Computed values

r²SCAN+U run on marsturite (NaCaMn3Si5O14(OH)) finished: modulus of rigidity = 52.8 GPa, elastic modulus = 136 GPa, ν = 0.28, crystal density = 3.48 g cm⁻³, hydrostatic bulk modulus = 104 GPa, universal anisotropy index (5G_V/G_R + K_V/K_R − 6) = 0.43 [measured: density = 3.465 g/cm³ (marsturite, calculated from X-ray cell)]
r²SCAN+rVV10 run on Au(O2)F (No. 20) finished: oxygen electric field gradient (V_zz) = 21.6 ×10²¹ V/m², EFG asymmetry parameter η at the O site = 0.94, magnitude of e²qQ/h at the O site = 13.4 MHz, highest O NQR frequency = 3.58 MHz, fluorine electric field gradient (V_zz) = 14.8 ×10²¹ V/m², EFG asymmetry parameter η at the F site = 0.66
r2SCAN meta-GGA run on Ti3PtN (No. 221) finished: 3d-projected electron count per Ti site in the occupied bands = 2.7, Ti 3d-band center vs. E_F (occupied states) = -2.40 eV, 5d-projected electron count per Pt site in the occupied bands = 8.9, Pt 5d-band center vs. E_F (occupied states) = -3.74 eV, 2p-projected electron count per N site in the occupied bands = 4.2, N 2p-band center vs. E_F (occupied states) = -5.63 eV
r2SCAN meta-GGA run on PaNF (No. 166) finished: nitrogen electric field gradient (V_zz) = -0.124 ×10²¹ V/m², EFG asymmetry parameter η at the N site = 0.00, magnitude of e²qQ/h at the N site = 0.061 MHz, highest N NQR frequency = 0.046 MHz, fluorine electric field gradient (V_zz) = 1.24 ×10²¹ V/m², EFG asymmetry parameter η at the F site = 0.00
r2SCAN meta-GGA run on phosphoryl nitride (No. 9) finished: average volume per atom = 11.6 Å³/atom
r²SCAN+rVV10 run on FrBaSb (Pnma), 121Sb Mössbauer spectrum finished: δ_IS (Sb, rel. to InSb) = 1.02 mm/s, eQV_zz(Sb) = -1.43 mm/s, antimony electric field gradient (V_zz) = 3.27 ×10²¹ V/m², EFG asymmetry parameter η at the Sb site = 0.16
r2SCAN meta-GGA run on La3In2Sn (P-3m1) finished: 5d-projected electron count per La site in the occupied bands = 2.2, La 5d-band center vs. E_F (occupied states) = -2.01 eV, 4f-projected electron count per La site in the occupied bands = 0.2, La 4f-band center vs. E_F (occupied states) = -1.20 eV, 5s-projected electron count per In site in the occupied bands = 1.3, In 5s-band center vs. E_F (occupied states) = -5.56 eV
r2SCAN meta-GGA run on Hf3PSe3 (No. 214) finished: mean atoms-in-molecules (AIM) charge on Hf = 1.84 e, mean atoms-in-molecules (AIM) charge on P = -2.06 e, mean atoms-in-molecules (AIM) charge on Se = -1.16 e
HSE06 hybrid DFT run on C15H15CuNO5 (No. 4) finished: maximum absolute site-projected moment within Cu spheres = 0.74 Bohr magnetons
r2SCAN meta-GGA run on Ti2PtAuAl2 (No. 187) finished: average volume of titanium atoms by Bader partitioning = 10.8 Å^3, average volume of platinum atoms by Bader partitioning = 29.8 Å^3, average volume of gold atoms by Bader partitioning = 28.9 Å^3, average volume of aluminum atoms by Bader partitioning = 7.5 Å^3
r²SCAN+rVV10 run on K4PaNp3S8 (R-3m) finished: electronic density of states N(E_F) with SO coupling = 0.45 per eV per atom
r2SCAN meta-GGA run on AgPbSeF (No. 129) finished: hydrostatic pressure coefficient of the energy gap = 27.3 meV/GPa, computed derivative of the band gap with respect to ln V = -1.70 eV, computed volume deformation potential of the minimum direct band gap = -2.25 eV, hydrostatic bulk modulus = 62.2 GPa
r²SCAN+rVV10 run on C15H14BrNO (No. 5) finished: energy above the ground-state hull = 219 meV atom⁻¹, cohesive energy = 5.00 eV per atom, crystal density = 1.59 g cm⁻³
HSE06 hybrid DFT run on RbCeIn2Br6 (No. 146) finished: computed bandgap energy = 3.82 eV
r2SCAN meta-GGA run on SrCaRu2Si2 (No. 99) finished: density of states at the Fermi level = 0.32 per eV per atom
r2SCAN meta-GGA run on YPdGe2 (Cmcm) finished: density of states at the Fermi level = 0.30 per eV per atom
r2SCAN meta-GGA run on LaCuZn2 (No. 216) finished: mean atoms-in-molecules (AIM) charge on La = 1.25 e, mean atoms-in-molecules (AIM) charge on Cu = -0.59 e, mean atoms-in-molecules (AIM) charge on Zn = -0.33 e
r2SCAN meta-GGA run on YNi4Sn6 (No. 121) finished: PDOS(E_F) of yttrium 4d orbitals per eV per atom of Y = 0.62, PDOS(E_F) of nickel 3d orbitals per eV per atom of Ni = 0.47, PDOS(E_F) of tin 5s orbitals per eV per atom of Sn = 0.10, PDOS(E_F) of tin 5p orbitals per eV per atom of Sn = 0.29
r²SCAN+rVV10 run on Pt3AuBi8 (No. 148) finished: density of states at the Fermi level = 0.34 per eV per atom
r2SCAN meta-GGA run on Ta4Nb5Pt2 (No. 12) finished: mean atoms-in-molecules (AIM) charge on Ta = 0.33 e, mean atoms-in-molecules (AIM) charge on Nb = 0.41 e, mean atoms-in-molecules (AIM) charge on Pt = -1.68 e
r²SCAN+rVV10 run on Cd(O2)Cl2 (C2/m) finished: shortest O–O distance = 1.21 angstrom, distance between the nearest cadmium and chlorine atoms = 2.64 angstrom
r2SCAN meta-GGA run on Co4NiPt (No. 47) finished: distance between the nearest cobalt and nickel atoms = 2.41 angstrom, shortest Co–Co distance = 2.46 angstrom, shortest Pt–Pt distance = 2.58 angstrom
r2SCAN meta-GGA run on KTl2Cu2F7 (I4/mmm) finished: distance between the nearest copper and fluorine atoms = 1.91 angstrom, distance between the nearest potassium and fluorine atoms = 2.81 angstrom, distance between the nearest thallium and fluorine atoms = 2.86 angstrom
r2SCAN meta-GGA run on Li2Nb(PO4)2 (Pnnm) finished: total magnetic moment per atom = 0.00 μB/atom
r²SCAN with spin–orbit coupling run on AlHTe (No. 1) finished: VB spin splitting = 0.00 meV, spin splitting Δ_CB = 110 meV
r2SCAN meta-GGA run on Na3Cr2PuS6 (No. 12) finished: electron DOS effective mass = 1.2 m0, effective density of states in the conduction band at 300 K = 3.4e+19 per cm³, energy distance to the next-lowest conduction band with the same spin orientation = 0.16 eV, separation between the spin-up and spin-down conduction band minima = 0.67 eV, m_h* = 3.9 m0, m*_DOS,h = 3.1 m0
HSE06 hybrid DFT run on SrMg3GeN4 (No. 8) finished: computed bandgap energy = 2.42 eV
r²SCAN+rVV10 run on C8H9NO5S (No. 2) finished: 2p-projected electron count per C site in the occupied bands = 2.5, centroid of the occupied C 2p PDOS (E_VBM = 0) = -5.52 eV, 1s-projected electron count per H site in the occupied bands = 0.5, centroid of the occupied H 1s PDOS (E_VBM = 0) = -6.55 eV, 2p-projected electron count per O site in the occupied bands = 4.7, centroid of the occupied O 2p PDOS (E_VBM = 0) = -4.22 eV
r2SCAN meta-GGA run on ScHfAu4 (No. 123) finished: bulk modulus K = 153 GPa
r²SCAN+rVV10 shifted to the HSE06 gap run on Cs4SnS4 (No. 137) finished: long-wavelength index of refraction = 1.92, high-frequency dielectric constant ε_∞ = 3.68, n(589 nm) = 1.98, static electronic birefringence = 0.005, birefringence at 589 nm = 0.004, Abbe number = 18
r2SCAN meta-GGA run on Au2PdGa (P4/mmm) finished: 4p-projected electron count per Ga site in the occupied bands = 2.2, Ga 4p-band center vs. E_F (occupied states) = -4.64 eV
r²SCAN+rVV10 run on SiBr4 (P21/c) finished: mean atoms-in-molecules (AIM) charge on Si = 2.69 e, mean atoms-in-molecules (AIM) charge on Br = -0.67 e